First-principles data

Task: estimate the HSE06 result for a (110)-oriented tetragonal Rh-Co-Ga compound Rh₃CoGa₄ surface (P4/mmm, No. 123) (4.2 Å thick).
Answer: calculated bandgap energy 0.00 eV

Task: estimate the HISS+SOC result for monoclinic Cd₂Pb₄S₃Se₃ (C2/m, No. 12).
Answer: calculated bandgap energy 0.93 eV

Task: estimate the HSE06 result for tetragonal MgGa₂SnAs₄ (magnesium gallium tin arsenide) (I4̄2m, No. 121).
Answer: calculated bandgap energy 1.17 eV

Task: estimate the HSE12+SOC result for a sheet of WMoSSe3 (Pmc21) (2 layers).
Answer: calculated bandgap energy 1.78 eV

Q: What does r2SCAN give for Y3Cu2Al (P4/mmm)?
A: The calculated bandgap energy is 0.00 eV.

Task: estimate the HSE06 result for a (010)-cut slab of Hf₄O (hafnium oxide) (approximately 14 Å thick).
Answer: calculated bandgap energy 0.00 eV

Q: What does HSE06 give for Ir2Rh7 (P-31m)?
A: The calculated bandgap energy is 0.00 eV.

Q: What does r2SCAN+rVV10 give for tetragonal Rh-Ni-Al compound Rh₂NiAl₃ (P4/mmm, No. 123)?
A: The calculated bandgap energy is 0.00 eV.

Task: estimate the HSE06 result for monoclinic CdSn₅Te₆ (cadmium tin telluride) (C2/m, No. 12).
Answer: calculated bandgap energy 0.00 eV

Q: What does HSE06 give for orthorhombic SrPdO₃ (strontium palladium oxide) (Cmcm, No. 63)?
A: The calculated bandgap energy is 2.07 eV.

Task: estimate the HISS result for the (11-20) surface of CoNiCu2 (R-3m) (3.7 Å film).
Answer: calculated bandgap energy 0.00 eV

Q: What does HSEsol give for Ti3VCN3 (R3m)?
A: The calculated bandgap energy is 0.00 eV.